Computed values

Calculations on PrAsO4 in I41/amd with HSE06 (remark: 4f levels left out) yield a computed bandgap of 6.1 eV.
With a learned potential, harmonic, on a structure that the potential relaxed and DFT didn't, we obtain for tetragonal Ti4N5 in I4/m a wavenumber of the lowest-lying q = 0 optical phonon computed with an ML potential (negative for an unstable mode) of 131 cm^-1, a maximum phonon frequency at Γ from a machine-learned interatomic potential (no NAC) of 643 cm^-1, a lowest phonon frequency at cell-doubling wavevectors from a machine-learning potential (negative if imaginary) of 102 cm^-1, a largest imaginary phonon frequency from a machine-learning potential (given as negative, 0 if none) of 0 cm^-1, a phonon ω_max (MLIP) of 720 cm^-1 and a first moment of the normalised phonon DOS from a machine-learned potential of 414 cm^-1.
Calculations on the monoclinic RbNa2NbO4 (10-1) surface in P2_1/m with r2SCAN (remark: perhaps lowered by a distortion) yield a surface energy γ of 0.3 J/m2.
With r2SCAN, we obtain for orthorhombic ordered ZnSe0.25S0.75 in Pmn2_1 an electronic contribution to the dielectric constant of 5.61, a min ω_opt(Γ) of 63 cm^-1 and a highest zone-centre vibrational frequency including the LO shift of 339 cm^-1.
Calculations on MgHgS2 in P-4m2 with AMSET without the carriers' screening of phonons (r2SCAN's bands fitted to HSE06's, with spin-orbit coupling) yield a fraction of hole scattering due to polar phonons in the pure crystal at 600 K of 95 %, a thermoelectric power factor (PF) anisotropy ratio, best/worst axis, with hole doping optimized for the best axis (AMSET, T = 600 K) of 1.8, a maximum p-type power factor along the best axis at 600 K from AMSET of 9.1 μW/(cm K²), a p-type conductivity at p = 10¹⁹ cm⁻³ and 600 K (AMSET) of 5 S/cm and a hole drift mobility μ computed using AMSET at a carrier density of 10¹⁹ cm⁻³ and 600 K of 3 cm²/(V s).
With r2SCAN, we obtain for rhombohedral ordered Hf0.75Zr0.25N in R-3m an incompressibility of 276 GPa.
With Boltzmann equation in r2SCAN, we obtain for α-Mg2V2O7 a ratio of coherence conductivity κc to total lattice thermal conductivity κL at 300 K (BTE with the r2SCAN functional) of 8.94 %, a κL anisotropy (max/min) at 300 K from the r²SCAN phonon BTE of 1.21, a lowest principal lattice thermal conductivity at 300 K from the phonon Boltzmann equation with r2SCAN force constants of 6.11 W/(m K), a ⟨Γ/ω⟩ (phonon BTE, r2SCAN, 300 K) of 1.43 % and an isotropic average of the lattice thermal conductivity tensor at 300 K (Boltzmann transport, r2SCAN meta-GGA) of 6.93 W/(m K).
Calculations on tetragonal Ba3Fe2O6 in I4/mmm with r2SCAN yield a volume of 16 Å³/atom.
Calculations on the cubic BaAuSi (110) surface in P2_13 with r2SCAN yield an E_vac − EF of 2.1 eV.
Calculations on orthorhombic ThCo2Al10 in Cmcm with r2SCAN yield a width of the spectral range with hyperbolic behavior of 0.00 eV, a C* value in CIELAB colour space of 1, a CIE L* of 82, an a* of 0.00, a b* component in CIE L*a*b* color space of 1 and a smallest eigenvalue of the plasma frequency tensor of 2.81 eV.
Calculations on tetragonal Ti7W8 in P4_2/mnm with r2SCAN yield a calculated density of 12.19 g/cm3, a signed distance to the hull of all other phases (positive above) of 110 meV per atom, a cohesive energy Ec of 6.38 eV/atom and a total DOS at the Fermi energy of 0.81 per eV per atom.
Calculations on monoclinic ordered HfSe1.5S1.5 in Pm with r2SCAN+rVV10 yield a computed bandgap of 0.8 eV.